DFT results

* YNiSi₂ in R3̄m: r2SCAN room-temperature resistivity 14.5 μΩ cm